Computed values

## LiO3 (Imm2, no. 44), (100) slab, slab thickness = 4.1 Å
MS1 results
work function φ: 5.30 eV

## Fe5Ir (P4/mmm), (101) surface, 10.7 Å film
HSE results
work function φ: 3.95 eV

## Al2Ru (Fddd, no. 70), (001) slab, slab thickness = 11.0 Å
rSCAN results
work function φ: 4.60 eV

## Sc2AlSi2 (P4/mbm), (100) surface, 19.6 Å film
r2SCAN+rVV10 results
work function φ: 3.64 eV

## Br4F2NbRb2 (C2/m, no. 12), (110) slab, slab thickness = 5.9 Å
WC results
remark: doubtful: a missing or small moment may come from starting with too little spin, or none
work function φ: 3.86 eV

## Al3CoLa3Sn2 (P-62m, no. 189), (10-10) slab, slab thickness = 19.2 Å
DFT-LDA results
work function φ: 3.36 eV

## AlTa6W5 (Immm, no. 71), (001) slab, slab thickness = 20.5 Å
r2SCAN+rVV10 results
work function φ: 5.09 eV

## CHf2Se (R3m, no. 160), (11-20) slab, slab thickness = 10.1 Å
HSE results
work function φ: 3.82 eV